Calculations on a tetragonal UPtGa5(100) slab (P4/mmm, #123) (UPtGa2-terminated, with 3 Ga beneath) with DFT-r2SCAN yield an E_vac − E_F of 3.9 eV.
Calculations on a tetragonal CaPtAs(101) slab (I41md, #109) (terminated by a half-occupied layer of Ca, with Ca, Ca and Pt beneath) with DFT-r2SCAN yield an E_vac − E_F of 2.8 eV.